{"formula": "ScPdB", "sg": "Cmmm", "xc": "DFT-r2SCAN", "bulk modulus [GPa]": 160}
{"formula": "Ni2Au2Se5", "sg": "P2_1/m", "xc": "r2SCAN+rVV10", "remark": "the magnetic order is undecided", "net moment [μB per atom]": 0.04}
{"formula": "BiGaO3", "sg": "Pcca", "xc": "DFT-r2SCAN", "calculated least direct gap [eV]": 2.46}
{"formula": "MnGaAlS4", "sg": "P3m1", "xc": "r2SCAN+rVV10", "net moment [μB per atom]": 0.00}